Simulation summary

Formula; System; Functional; Remark; Result
reaction SiF(OSiH₃)₃ + H₂O₂ → HF + Si(OOH)(OSiH₃)₃ in aqueous solution; undissociated molecules at 1 mol/L in pure water, no explicit solvent; PBE0-D3(BJ)/SMD//B3LYP-D4; "checked against only a few measurements; the continuum hydrates HF too weakly"; ΔG of reaction (25 °C) 57.9 kJ/mol
aqueous reaction HF + H14OSi9 (SMILES O[Si]12[SiH2][SiH]3[SiH2][SiH]([SiH2][SiH]1[SiH2]3)[SiH2]2) → H15FOSi9 (SMILES O[Si]1(F)[SiH2][SiH]2[SiH2][SiH]([SiH3])[SiH2][SiH]1[SiH2]2); undissociated molecules at 1 mol/L in pure water, no explicit solvent; ωB97M-V/SMD//B3LYP-D4; "checked against only a few measurements; the continuum hydrates HF too weakly"; "ΔG of reaction (25 °C) -105.1 kJ/mol; electronic energy difference ΔE_el (products minus reactants) -137.9 kJ/mol"
reaction H₂O + Si(OH)₂(OSiH₃)₂ → SiH₃(OH) + Si(OH)₃(OSiH₃) in aqueous solution; undissociated molecules at 1 mol/L in pure water, no explicit solvent; DLPNO-CCSD(T)/CBS//B3LYP-D4 plus ωB97M-V/SMD solvation; checked against only a few measurements; ΔG of reaction (25 °C) 8.4 kJ/mol
the aqueous reaction H2O2 + Si(SiH3)(OSiH3)3 → H2O + Si(OSiH3)4; undissociated molecules at 1 mol/L in pure water, no explicit solvent; PBE0-D3(BJ)/SMD//B3LYP-D4; checked against only a few measurements; ΔG of reaction (25 °C) -519.8 kJ/mol
H₃PO₄ + Sn(OH)₃(OIn(OH)₂(H₂O)) → P(O)(OH)₂(OIn(OH)₂(H₂O)) + Sn(OH)₄ (in aqueous solution); undissociated molecules at 1 mol/L in pure water, no explicit solvent; LC-ωPBE-D3(BJ)/SMD//B3LYP-D4; checked against only a few measurements; ΔG of reaction (25 °C) -45.5 kJ/mol
reaction HCl + In(OH)₂(OInF(OH)(H₂O))(H₂O) → InFCl(OH)(H₂O) + In(OH)₃(H₂O) in water; undissociated molecules at 1 mol/L in pure water, no explicit solvent; DLPNO-CCSD(T)/CBS//B3LYP-D4 plus ωB97M-V/SMD solvation; checked against only a few measurements; ΔG of reaction (25 °C) -50.2 kJ/mol
H₂O + Ge(OH)₃(NHGe(OH)₃) → Ge(OH)₃(NH₂) + Ge(OH)₄ (in water); undissociated molecules at 1 mol/L in pure water, no explicit solvent; ωB97M-V/C-PCM//B3LYP-D4; checked against only a few measurements; ΔG of reaction (25 °C) -23.0 kJ/mol
HF + SiF₃(OSi(OSiH₃)₃) → SiF₄ + Si(OH)(OSiH₃)₃ (in water); undissociated molecules at 1 mol/L in pure water, no explicit solvent; ωB97M-V/C-PCM//B3LYP-D4; checked against only a few measurements; ΔG of reaction (25 °C) -13.8 kJ/mol